Computed values

| crystal | system | method | remark | NQCC C_Q for Ga-71 [MHz] | EFG asymmetry parameter η |
|---|---|---|---|---|---|
| a-InGaZnO₄ (cooling rate 3 K/ps) | Ga atom (with a share of the trapped electrons; neighbours O at 1.86 and 1.87 Å; nearest metal Ga at 2.56 Å; 3.53 Å from the defect) at an O vacancy holding one H (charge -1; as H on metal; the missing O was bonded to 1 Ga and 2 Zn; nearest metals Ga at 1.8 Å, Zn at 2.0 Å, Zn at 2.7 Å, Ga at 3.0 Å and Ga at 3.3 Å) | HSE06 on r2SCAN geometries | such values missed their lab check; a learned potential made the glass; metals trap two of the electrons, and in HSE06 such forms are almost never as stable as charge +1; includes a lasting rearrangement of the glass | 53.0 | 0.45 |